With hybrid DFT (HSE06), we obtain for K on Al's site in CuAu-ordered GaAlAs2 [P-4m2] (an ordered alloy) a shortest K–As bond length, q = 0 of 2.82 Å, a magnitude of the K displacement from its lattice site for defect charge 0 of 1.02 Å, a shortest K–As bond length, q = -1 of 2.89 Å, a magnitude of the K displacement from its lattice site for defect charge -1 of 0.92 Å, a shortest K–As bond length, q = -2 of 2.89 Å and a magnitude of the K displacement from its lattice site for defect charge -2 of 0.87 Å.